Relaxed structures from a DFT study of these cases:
- N on O's site with added H near the interface of amorphous Al2O3 on amorphous InGaZnO4
- N on O's site near the interface of amorphous Al2O3 on amorphous InGaZnO4

They can include metastable forms and reference structures, such as a clean host or a free molecule. Learned potentials proposed many of the starting structures, and made any amorphous part.

A periodic cell (Al52Ga20HIn20NO157Zn20, charge +5, net moment 1 μB), relaxed in r2SCAN:
271
Lattice="11 0 0 0 11 0 0 0 25.6374" pbc="T T T"
In 2.544 3.934 0.219
O 7.479 9.266 0.287
O 0.377 10.059 0.252
Zn 3.368 0.698 0.697
Zn 6.364 10.692 0.79
O 6.025 7.018 0.92
In 9.447 9.312 0.861
H 8.461 5.596 0.982
In 3.557 7.492 1.001
O 5.634 3.056 1.137
Ga 5.561 5.012 1.114
O 3.764 5.389 1.119
O 8.839 4.717 1.161
O 1.454 7.881 1.157
In 0.159 6.283 1.282
O 3.461 9.932 1.51
O 10.942 1.129 1.639
O 2.693 2.338 1.642
Zn 0.36 2.943 1.702
Zn 1.572 9.754 1.874
O 9.362 7.336 2.153
O 0.528 4.623 2.454
O 5.997 0.211 2.599
Ga 6.069 2.11 2.638
O 8.983 10.332 2.645
O 6.34 5.212 2.898
O 4.299 7.71 2.925
In 6.38 7.331 3.018
O 7.79 2.381 3.117
Zn 8.167 4.309 3.063
Ga 10.426 0.348 3.224
Ga 2.965 2.135 3.466
N 9.434 7.459 3.503
In 4.355 9.877 3.451
O 0.609 9.819 3.582
O 1.28 6.873 3.681
O 2.972 0.376 3.949
O 4.753 2.551 3.872
Ga 1.451 4.989 4.029
O 8.301 7.317 4.122
In 7.553 10.554 4.159
Ga 0.106 8.139 4.274
O 6.15 9.013 4.335
O 1.778 3.12 4.406
Zn 3.101 7.175 4.429
Zn 5.222 4.889 4.643
O 10.275 1.403 4.677
O 9.083 4.397 4.721
O 3.319 5.283 4.732
Zn 8.152 2.489 5.081
Zn 1.974 10.283 5.149
O 3.374 8.879 5.202
O 6.791 0.943 5.569
Ga 5.361 2.112 5.643
Zn 10.717 3.255 5.591
O 6.399 3.67 5.625
O 8.846 10.11 5.746
O 0.751 4.948 5.799
O 5.967 6.373 6
O 10.941 8.232 6.046
In 7.906 5.244 6.206
In 2.578 3.949 6.402
In 5.253 8.402 6.37
O 3.793 2.128 6.557
In 10.065 0.573 6.697
O 9.207 2.543 6.777
O 1.035 10.655 6.78
Zn 0.241 6.384 6.928
O 4.852 10.459 6.911
In 9.016 8.435 6.998
O 1.051 2.606 7.226
O 9.327 6.366 7.333
Zn 2.251 1.061 7.431
O 7.081 8.731 7.642
In 6.793 10.903 7.613
O 1.718 7.293 7.695
O 3.988 4.378 7.85
Ga 1.03 9.008 7.826
Zn 5.598 5.436 7.885
O 7.417 4.643 8.155
O 8.709 0.37 8.35
O 6.118 1.861 8.363
O 4.524 8.245 8.388
Ga 4.424 2.655 8.503
In 8.054 2.663 8.565
O 10.327 8.921 8.636
Ga 4.125 10.17 8.627
O 3.417 1.061 9.005
O 2.345 9.61 9.049
Zn 2.981 7.294 9.065
In 0.403 2.863 9.216
Zn 8.939 5.549 9.228
O 0.311 0.82 9.559
O 5.761 10.349 9.64
O 9.56 3.681 9.65
O 5.592 6.155 9.652
In 6.301 8.172 9.68
O 1.926 3.859 10.045
O 8.166 7.199 10.181
Ga 9.943 7.909 10.181
O 4.664 3.297 10.306
O 10.797 6.329 10.266
In 9.529 0.192 10.396
Zn 2.029 10.994 10.355
Zn 6.059 1.177 10.484
O 7.95 1.645 10.572
Ga 4.556 5.159 10.827
O 3.076 6.541 10.786
Ga 3.056 2.847 11.21
O 9.786 9.356 11.313
In 1.203 5.317 11.502
O 2.2 1.34 11.706
In 9.07 2.964 11.788
O 3.167 9.51 11.817
Zn 7.412 6.362 11.95
O 5.716 8.605 11.95
Ga 4.103 7.597 12.012
O 5.148 1.259 12.183
O 10.96 3.641 12.21
O 3.183 4.346 12.259
O 5.36 6.057 12.297
O 8.041 4.64 12.405
Zn 4.81 10.399 12.436
O 10.052 1.026 12.452
Ga 0.844 1.259 12.943
Ga 9.706 8.908 13.098
O 8.162 7.817 13.19
O 0.458 8.229 13.319
Ga 2.15 9.155 13.334
O 3.148 7.447 13.536
O 0.782 5.535 13.587
Ga 5.921 2.008 13.651
O 7.798 2.198 13.696
Zn 4.329 4.92 13.653
Ga 6.548 8.493 13.749
O 1.316 10.75 13.904
O 5.853 3.796 14.022
Al 0.037 4 14.022
Al 7.675 4.125 14.065
O 6.131 10.251 14.067
O 0.858 2.449 14.3
Al 0.634 6.951 14.546
O 9.441 9.992 14.544
In 9.245 1.092 14.798
O 9.387 3.876 14.787
O 7.376 5.615 15.072
O 3.019 9.313 15.114
O 5.688 7.679 15.268
O 5.27 1.496 15.354
O 4.056 5.77 15.405
O 10.146 7.247 15.439
Al 3.544 7.585 15.354
Al 1.809 10.474 15.629
O 1.882 6.825 15.746
Al 6.099 10.971 15.679
O 3.006 3.451 15.774
Al 5.761 5.8 15.904
Al 1.349 2.534 16.049
O 0.594 4.278 15.992
Al 8.624 6.513 15.99
Al 9.793 8.979 15.969
Al 2.337 5.09 16.074
O 7.755 0.347 16.217
O 2.175 1.008 16.297
Al 4.549 2.822 16.373
O 8.192 8.26 16.375
O 0.374 9.675 16.406
O 10.465 1.914 16.472
Al 9.796 3.649 16.629
O 5.687 4.167 16.797
O 5.495 9.802 16.85
Al 6.517 8.29 16.946
O 8.053 2.868 17.197
O 8.928 5.214 17.177
O 3.873 7.709 17.284
O 6.607 6.452 17.42
Al 7.264 4.382 17.589
Al 7.857 1.218 17.752
O 2.353 5.256 17.843
Al 4.121 9.343 17.847
O 2.647 10.174 17.758
O 4.218 1.962 17.875
O 1.484 2.597 18.038
Al 2.564 1.059 18.119
Al 0.9 9.583 18.121
Al 2.679 6.898 18.33
O 10.315 3.604 18.499
Al 10.833 1.828 18.619
O 1.278 7.912 18.592
O 6.448 0.617 18.676
O 6.777 8.564 18.739
O 10.151 9.12 18.681
O 0.794 0.235 18.846
O 9.251 0.881 18.782
Al 1.173 4.275 18.766
Al 7.22 6.846 19.137
O 7.452 4.71 19.332
Al 9.425 5.019 19.333
O 8.958 6.799 19.344
Al 5.014 1.548 19.406
Al 10.655 7.485 19.405
O 0.195 5.683 19.487
O 4.558 9.365 19.645
Al 6.362 10.047 19.74
Al 9.419 10.364 19.68
O 3.32 0.888 19.867
O 3.538 6.727 19.872
O 2.142 4.109 20.303
O 0.424 1.98 20.445
O 5.84 2.843 20.437
O 6.004 6.433 20.374
O 7.931 10.184 20.554
Al 0.91 0.244 20.717
Al 6.122 4.665 20.716
Al 4.851 7.786 20.709
O 5.532 0.342 20.915
O 2.021 9.784 20.873
Al 3.71 10.473 20.935
Al 3.005 5.486 21.003
O 9.602 4.68 21.093
O 10.979 7.632 21.133
O 10.363 10.467 21.121
Al 1.399 2.985 21.451
O 6.153 8.727 21.615
Al 6.473 1.672 21.673
Al 0.091 5.786 21.657
O 4.439 4.693 21.756
Al 1.623 8.186 21.776
O 1.842 6.339 21.977
O 3.619 8.203 22
Al 7.605 9.503 22.138
O 8.153 2.11 22.195
Al 8.669 3.84 22.253
O 7.095 4.71 22.277
O 2.783 2.362 22.407
O 0.955 0.498 22.556
O 0.646 4.052 22.568
Al 4.184 3.303 22.818
O 3.822 10.846 22.808
Al 10.615 10.226 22.857
O 9.078 9.027 23.021
O 5.577 2.208 23.123
O 7.064 10.966 23.166
Al 2.446 0.85 23.289
O 10.334 6.037 23.296
O 0.793 8.909 23.318
Al 4.181 8.041 23.623
Al 8.34 1.151 23.728
Al 6.626 5.696 23.656
Al 5.329 10.822 23.738
Al 9.47 7.443 23.769
O 9.251 3.823 23.945
O 5.286 6.73 23.991
Al 10.988 4.397 24.136
O 9.886 0.429 24.192
O 7.791 6.952 24.219
O 5.365 9.174 24.405
O 4.071 3.428 24.582
O 2.851 8.073 24.752
O 2.042 0.842 24.966
Al 5.647 2.537 25.012
O 6.563 4.519 25.033
Al 1.087 8.503 25.03
O 7.53 1.966 25.114
Al 6.527 7.941 25.088
O 5.149 0.755 25.29
O 0.295 2.828 25.314
O 1.039 5.284 25.304
O 10.32 7.74 25.329
Al 0.283 0.946 25.417
Ga 8.198 3.654 25.399

A periodic cell (Al52Ga20HIn20NO157Zn20, charge +5, net moment 1 μB), relaxed in r2SCAN:
271
Lattice="11 0 0 0 11 0 0 0 25.6374" pbc="T T T"
O 0.533 10.117 0.136
O 7.472 9.302 0.244
In 9.446 9.768 0.288
In 2.469 3.858 0.351
Zn 3.432 0.632 0.695
Zn 6.237 10.608 0.772
O 5.904 7.117 0.983
In 3.567 7.427 1.044
O 5.699 3.068 1.115
Ga 5.583 5.05 1.074
O 1.442 7.823 1.146
O 9.145 4.215 1.217
O 3.768 5.327 1.162
In 0.123 6.255 1.331
O 10.761 1.174 1.494
O 3.44 9.859 1.489
Zn 10.758 3.101 1.558
O 2.796 2.208 1.664
Zn 1.566 9.675 1.829
O 0.761 4.536 2.373
O 9.302 6.732 2.441
O 5.763 0.212 2.496
O 8.966 10.261 2.481
Ga 5.98 2.091 2.6
Zn 8.329 4.791 2.84
O 6.365 5.204 2.837
H 9.162 9.386 2.874
O 4.189 7.669 3.029
Ga 10.491 0.382 3.123
O 7.662 1.886 3.305
In 6.256 7.307 3.286
O 0.482 9.823 3.378
Ga 2.899 2.08 3.473
N 9.389 7.524 3.528
In 4.228 9.823 3.456
O 1.214 6.867 3.733
O 4.696 2.634 3.854
Ga 1.49 4.947 4.028
O 3.008 0.373 4.108
In 7.394 10.846 4.083
O 8.311 7.43 4.277
Ga 0.16 8.249 4.265
O 6.107 9.189 4.325
Zn 5.069 4.806 4.447
O 10.397 1.516 4.496
O 1.785 3.077 4.49
O 8.902 4.458 4.607
Zn 3.003 7.182 4.559
O 3.234 5.276 4.811
Zn 7.91 2.697 5.028
O 3.365 8.871 5.327
Zn 10.51 3.372 5.385
O 8.894 10.18 5.428
O 5.967 6.558 5.46
Ga 5.224 2.197 5.64
O 6.249 3.756 5.628
O 6.577 0.954 5.717
O 0.636 4.91 5.769
In 7.742 5.464 6.026
O 10.907 8.315 6.041
Zn 2.916 10.844 5.955
In 10.096 0.636 6.401
In 5.188 8.389 6.35
In 2.384 3.757 6.477
O 3.702 1.977 6.608
O 9.121 2.545 6.573
Zn 0.138 6.394 6.847
In 8.95 8.579 6.829
O 1.056 10.73 6.849
O 4.61 10.44 7.005
O 9.193 6.487 7.237
O 7.014 8.789 7.54
O 0.892 2.675 7.554
In 6.643 10.938 7.603
O 1.61 7.298 7.678
Ga 0.957 9.028 7.727
O 3.895 4.242 7.836
O 7.364 4.621 7.926
O 8.704 0.361 8.083
Zn 5.531 5.09 8.063
Zn 1.651 1.018 8.222
In 8.076 2.627 8.403
O 4.497 8.178 8.428
O 6.097 1.859 8.476
Ga 4.312 2.518 8.524
O 10.235 9.023 8.62
Ga 4.036 10.096 8.75
Zn 8.676 5.589 9.068
Zn 2.845 7.314 9.065
O 2.237 9.578 9.125
O 3.38 0.987 9.176
In 0.253 3.11 9.591
O 9.324 3.789 9.603
In 6.302 8.131 9.649
O 5.761 10.302 9.613
O 5.733 6.062 9.679
O 0.355 0.954 9.785
In 9.567 10.96 9.995
O 1.991 3.943 10.104
O 8.215 7.192 10.14
Ga 10.002 7.879 10.145
O 4.661 3.301 10.309
O 0.045 6.447 10.257
Zn 6.134 1.145 10.473
O 8.087 1.438 10.462
Zn 2.143 10.853 10.669
O 3.195 6.587 10.771
Ga 4.621 5.143 10.873
Ga 3.073 2.877 11.252
O 9.867 9.356 11.279
In 1.369 5.466 11.527
O 2.242 1.39 11.826
In 8.961 2.767 11.818
O 10.888 3.635 11.947
O 5.755 8.62 11.931
O 3.183 9.574 11.873
Zn 7.494 6.313 11.959
Ga 4.202 7.578 12.046
O 5.238 1.252 12.164
O 3.245 4.401 12.287
O 5.437 6.057 12.321
O 8.068 4.565 12.39
Zn 4.88 10.402 12.488
O 10.09 1.105 12.754
Ga 0.905 1.288 13.085
O 8.212 7.804 13.124
Ga 9.759 8.912 13.071
O 0.502 8.208 13.343
Ga 2.177 9.146 13.397
O 0.716 5.515 13.547
O 3.192 7.443 13.525
Ga 5.937 2.023 13.661
O 7.803 2.207 13.721
Al 10.934 3.974 13.722
Zn 4.37 4.928 13.703
Ga 6.626 8.479 13.757
O 5.881 3.804 14.039
O 1.363 10.756 13.976
Al 7.714 4.129 14.079
O 6.183 10.239 14.061
O 1.004 2.692 14.245
Al 0.632 6.907 14.567
O 9.45 9.911 14.55
In 9.274 1.021 14.789
O 9.468 3.949 14.755
O 7.413 5.629 15.058
O 3.069 9.303 15.12
O 5.291 1.484 15.344
O 5.731 7.691 15.253
O 4.122 5.788 15.428
Al 3.6 7.584 15.366
O 10.175 7.206 15.486
O 1.927 6.791 15.709
Al 1.885 10.474 15.708
Al 6.132 10.964 15.675
O 3.053 3.472 15.775
Al 5.821 5.799 15.93
Al 1.352 2.58 16.039
Al 8.644 6.488 16.037
Al 9.831 8.947 15.995
Al 2.431 5.101 16.131
O 7.79 0.296 16.211
O 2.201 1.063 16.272
O 10.504 1.921 16.316
Al 4.583 2.822 16.369
O 0.677 4.296 16.403
O 8.22 8.243 16.387
O 0.412 9.67 16.409
Al 9.838 3.614 16.639
O 5.733 4.157 16.797
O 5.513 9.809 16.838
Al 6.544 8.302 16.954
O 8.068 2.803 17.151
O 8.904 5.156 17.192
O 3.909 7.734 17.284
O 6.623 6.477 17.422
Al 7.292 4.293 17.622
Al 7.904 1.168 17.747
O 2.669 10.211 17.682
Al 4.145 9.369 17.849
O 4.256 1.962 17.862
O 2.576 5.263 17.878
Al 2.597 1.089 18.111
O 1.486 2.551 18.106
Al 0.926 9.588 18.125
Al 2.741 6.92 18.355
O 10.237 3.491 18.539
Al 1.125 4.338 18.489
O 1.371 7.965 18.618
O 10.172 9.077 18.631
O 6.485 0.597 18.669
O 6.791 8.579 18.741
O 9.306 0.825 18.761
Al 10.872 1.819 18.765
O 0.822 0.203 18.904
O 0.097 5.74 18.941
Al 7.221 6.857 19.145
O 7.466 4.687 19.343
Al 9.447 5.036 19.267
Al 10.683 7.435 19.321
Al 5.055 1.539 19.388
O 8.934 6.815 19.399
O 4.566 9.376 19.64
Al 9.46 10.308 19.664
O 3.36 0.88 19.839
Al 6.393 10.038 19.768
O 3.526 6.774 19.927
O 1.929 4.259 20.252
O 5.858 2.852 20.395
O 5.995 6.431 20.364
O 0.409 1.921 20.547
O 7.979 10.181 20.556
Al 6.123 4.664 20.709
Al 4.863 7.794 20.723
Al 0.933 0.201 20.768
O 5.567 0.356 20.908
O 2.063 9.784 20.91
Al 3.744 10.488 20.928
Al 2.981 5.482 20.988
O 0.099 7.478 21.048
O 9.738 4.727 21.056
O 10.409 10.362 21.116
Al 1.361 3.063 21.412
O 6.183 8.757 21.568
Al 6.471 1.72 21.659
O 4.415 4.663 21.708
Al 0.155 5.777 21.825
Al 1.695 8.144 21.765
O 3.657 8.221 22.023
O 8.173 2.137 22.146
O 1.918 6.317 22.098
Al 7.629 9.513 22.138
Al 8.735 3.881 22.208
O 2.752 2.387 22.34
O 7.143 4.741 22.251
O 0.934 0.43 22.645
O 0.662 4.075 22.62
Al 4.137 3.333 22.849
Al 10.648 10.136 22.848
O 3.842 10.882 22.772
O 5.57 2.273 23.095
O 9.093 9.016 23.053
O 7.079 10.975 23.148
Al 2.467 0.882 23.257
O 0.793 8.802 23.294
O 10.307 6.037 23.377
Al 4.178 7.99 23.647
Al 8.324 1.205 23.695
Al 6.657 5.698 23.654
Al 5.34 10.794 23.704
O 9.264 3.771 23.922
Al 9.445 7.433 23.851
O 5.285 6.687 23.989
Al 10.99 4.364 24.195
O 7.766 6.986 24.228
O 9.816 0.349 24.276
O 5.365 9.152 24.379
O 4.035 3.428 24.615
O 2.867 8.035 24.777
O 2.162 0.938 24.943
Al 5.632 2.526 24.994
Al 1.116 8.441 25.024
O 7.497 1.981 25.058
O 6.614 4.576 25.061
Al 6.505 7.931 25.132
O 5.147 0.742 25.229
O 0.388 2.834 25.251
O 1.01 5.294 25.342
Al 0.431 1.007 25.395
Ga 8.214 3.651 25.426
O 10.273 7.857 25.382

A periodic cell (Al52Ga20HIn20NO157Zn20, charge +6), relaxed in r2SCAN:
271
Lattice="11 0 0 0 11 0 0 0 25.6374" pbc="T T T"
In 2.465 3.835 0.325
O 7.46 9.243 0.335
O 0.496 10.116 0.268
In 9.434 9.704 0.531
Zn 3.425 0.607 0.688
Zn 6.244 10.615 0.735
O 5.953 7.032 0.933
In 3.512 7.398 1.047
O 5.7 3.053 1.142
Ga 5.557 4.997 1.087
In 0.086 6.215 1.14
O 9.149 4.292 1.241
O 3.75 5.317 1.176
O 1.394 7.833 1.191
Zn 10.761 3.14 1.521
O 3.496 9.834 1.505
O 10.905 1.236 1.597
O 2.901 2.221 1.639
Zn 1.611 9.699 1.892
O 0.773 4.593 2.291
O 9.236 6.957 2.303
O 5.936 0.187 2.545
Ga 6.009 2.085 2.63
O 9.088 10.292 2.6
Zn 8.172 4.197 2.927
O 6.369 5.171 2.893
In 6.35 7.277 3.013
O 4.285 7.646 2.982
Ga 10.496 0.397 3.173
O 7.74 2.209 3.207
Ga 2.97 2.058 3.444
In 4.379 9.802 3.443
N 9.408 7.388 3.46
O 0.645 9.817 3.6
O 1.391 6.81 3.709
O 4.756 2.502 3.929
Ga 1.563 4.909 3.94
O 3.02 0.306 3.966
In 7.55 10.697 3.979
O 8.414 7.445 4.188
Ga 0.259 8.086 4.202
O 6.266 9.013 4.263
O 1.797 3.05 4.393
Zn 3.182 7.091 4.542
O 9.018 4.46 4.624
Zn 5.248 4.782 4.614
O 10.33 1.4 4.673
O 3.357 5.194 4.747
Zn 8.049 2.492 5.124
O 3.44 8.831 5.237
H 9.773 9.801 5.182
Zn 2.062 10.26 5.206
Zn 10.602 3.339 5.376
O 6.807 0.852 5.588
O 8.992 10.146 5.639
Ga 5.341 2.011 5.695
O 6.372 3.601 5.698
O 0.758 4.892 5.728
O 10.841 8.197 5.929
O 6.011 6.359 5.973
In 7.914 5.184 6.237
In 5.326 8.41 6.348
In 2.525 3.822 6.373
O 3.757 2.047 6.592
O 9.166 2.671 6.723
In 10.263 0.821 6.797
Zn 0.276 6.362 6.84
O 1.062 10.585 6.796
O 4.876 10.461 6.912
In 9.055 8.389 7.066
O 0.961 2.448 7.261
O 9.371 6.316 7.325
Zn 2.262 0.987 7.546
O 1.717 7.308 7.643
O 7.137 8.775 7.593
In 6.807 10.926 7.653
O 3.948 4.341 7.807
Zn 5.567 5.402 7.853
Ga 1.065 9.011 7.909
O 7.41 4.667 8.194
O 8.774 0.406 8.266
O 6.122 1.879 8.308
O 4.567 8.244 8.357
Ga 4.422 2.65 8.513
In 8.044 2.686 8.563
Ga 4.161 10.156 8.626
O 10.351 8.894 8.66
Zn 3.036 7.231 8.993
O 3.473 1.034 9.071
O 2.396 9.593 9.075
Zn 8.996 5.527 9.242
In 0.44 2.815 9.311
O 0.357 0.75 9.521
O 9.58 3.641 9.649
O 5.535 6.158 9.609
O 5.814 10.341 9.624
In 6.3 8.154 9.694
O 1.966 3.861 10.042
O 8.157 7.195 10.167
Ga 9.935 7.893 10.221
O 4.69 3.304 10.301
O 10.775 6.306 10.271
In 9.552 0.189 10.369
Zn 6.06 1.153 10.519
O 7.941 1.622 10.531
Zn 2.101 10.919 10.463
Ga 4.553 5.163 10.826
O 3.062 6.558 10.761
Ga 3.1 2.841 11.229
O 9.766 9.359 11.308
In 1.209 5.311 11.504
O 2.166 1.38 11.701
In 9.053 2.942 11.792
O 3.117 9.575 11.82
O 5.672 8.637 11.943
Zn 7.421 6.373 11.977
Ga 4.088 7.598 11.998
O 5.107 1.281 12.185
O 10.956 3.635 12.199
O 3.201 4.364 12.251
O 5.364 6.077 12.277
O 10.055 1.025 12.369
O 8.049 4.643 12.394
Zn 4.765 10.42 12.496
Ga 0.816 1.276 12.941
Ga 9.684 8.951 13.107
O 8.134 7.86 13.173
O 0.428 8.246 13.311
Ga 2.117 9.171 13.343
O 3.133 7.478 13.517
O 0.746 5.55 13.572
Ga 5.913 2.02 13.653
O 7.795 2.193 13.675
Zn 4.333 4.941 13.658
Ga 6.521 8.518 13.753
O 1.289 10.77 13.906
O 5.856 3.81 13.996
Al 0.011 4.011 14.022
Al 7.667 4.147 14.059
O 6.101 10.28 14.073
O 0.801 2.446 14.312
Al 0.597 6.965 14.539
O 9.425 10.036 14.551
O 9.362 3.871 14.788
In 9.219 1.131 14.855
O 7.359 5.651 15.047
O 2.999 9.337 15.105
O 5.664 7.708 15.265
O 5.253 1.524 15.351
O 4.043 5.795 15.395
O 10.114 7.274 15.433
Al 3.526 7.611 15.351
Al 1.793 10.498 15.634
O 1.861 6.847 15.719
Al 6.073 10.997 15.694
O 2.984 3.477 15.764
Al 5.749 5.831 15.901
O 0.57 4.301 15.979
Al 8.591 6.545 15.997
Al 9.773 9.008 15.975
Al 1.329 2.558 16.056
Al 2.315 5.117 16.066
O 7.728 0.371 16.236
O 2.159 1.035 16.297
Al 4.528 2.849 16.373
O 8.168 8.298 16.373
O 0.357 9.7 16.409
O 10.447 1.94 16.5
Al 9.778 3.677 16.642
O 5.676 4.193 16.78
O 5.47 9.824 16.855
Al 6.498 8.319 16.959
O 8.035 2.885 17.212
O 8.901 5.233 17.162
O 3.848 7.733 17.281
O 6.597 6.481 17.41
Al 7.245 4.401 17.594
Al 7.835 1.238 17.777
O 2.322 5.291 17.832
O 2.629 10.199 17.756
O 4.205 1.988 17.873
Al 4.101 9.364 17.86
O 1.467 2.624 18.039
Al 2.55 1.086 18.122
Al 0.883 9.608 18.125
Al 2.666 6.922 18.341
O 10.302 3.639 18.509
Al 10.819 1.853 18.627
O 1.264 7.937 18.6
O 6.427 0.628 18.686
O 10.137 9.146 18.684
O 9.236 0.909 18.799
Al 1.162 4.305 18.772
O 6.747 8.579 18.75
O 0.778 0.257 18.86
Al 7.204 6.859 19.145
O 7.43 4.754 19.33
O 8.948 6.825 19.331
Al 5.002 1.578 19.406
Al 9.406 5.046 19.352
Al 10.642 7.514 19.415
O 0.185 5.704 19.523
O 4.534 9.39 19.658
Al 9.41 10.387 19.688
Al 6.345 10.061 19.766
O 3.31 0.918 19.865
O 3.534 6.75 19.876
O 2.165 4.129 20.28
O 5.835 2.877 20.421
O 5.997 6.461 20.401
O 0.422 2.002 20.457
O 7.926 10.189 20.559
Al 0.888 0.271 20.738
Al 6.103 4.691 20.736
Al 4.835 7.809 20.729
O 5.526 0.375 20.929
O 2.007 9.821 20.906
Al 3.698 10.508 20.931
Al 3 5.508 21.01
O 9.555 4.724 21.107
O 10.963 7.673 21.142
O 10.346 10.49 21.139
Al 1.414 3.021 21.429
Al 0.072 5.816 21.65
O 6.132 8.774 21.617
Al 6.454 1.723 21.67
O 4.423 4.714 21.78
Al 1.621 8.2 21.788
O 1.825 6.362 21.967
O 3.605 8.202 22.029
Al 7.603 9.517 22.145
O 8.149 2.11 22.198
Al 8.658 3.848 22.268
O 7.076 4.707 22.296
O 2.767 2.391 22.418
O 0.627 4.098 22.503
O 0.907 0.519 22.615
O 3.808 10.857 22.789
Al 4.156 3.344 22.876
Al 10.615 10.204 22.861
O 9.078 9.049 23.045
O 5.56 2.243 23.12
O 7.07 10.958 23.188
Al 2.443 0.869 23.278
O 10.331 6.07 23.313
O 0.794 8.908 23.346
Al 8.319 1.169 23.743
Al 6.624 5.702 23.671
Al 4.157 8.026 23.656
Al 5.324 10.811 23.697
Al 9.45 7.457 23.798
O 9.269 3.814 23.944
O 5.273 6.724 24.014
Al 0.006 4.411 24.085
O 7.766 6.989 24.194
O 9.831 0.356 24.335
O 5.351 9.176 24.414
O 4.066 3.445 24.64
O 2.841 8.053 24.801
O 2.122 0.866 24.964
Al 5.65 2.531 25.012
O 7.514 1.997 25.093
O 6.605 4.565 25.076
Al 6.503 7.927 25.099
Al 1.096 8.505 25.058
O 5.149 0.747 25.247
O 0.397 2.845 25.234
O 1.076 5.293 25.226
Al 0.399 1.006 25.433
Ga 8.232 3.682 25.44
O 10.262 7.839 25.376
